DFT results

According to RPBE, CaNi3Ga2 (P6/mmm) (remark: +1.28 eV and +2.03 eV on other faces) has an adsorption energy of H less that of S by RPBE of 1.26 eV. According to RPBE, Ni2As (Cmc21) (remark: +0.59 eV on another face) has an adsorption energy of H less that of S by RPBE of 1.05 eV.